- hydroxylated β-Ga₂O₃(010) (5.8 terminal OH/nm², 5.8 bridging OH/nm²), surface Ga atom (bonded to 5 O; 1.6 Å below the adsorbate-free surface's top heavy atom) beside the adsorbed product of the step O-H* + Si2Cl6 → O-Si(SiCl3)Cl2* + HCl (SiCl3 = trichlorosilyl), θ = 0.73 nm⁻²: r2SCAN on r2SCAN+rVV10 geometries (remark: the product may have lower forms) ground-state QTAIM charge of Ga 1.95 e, q_Bader(Ga) with the core hole (hole charge included) 2.35 e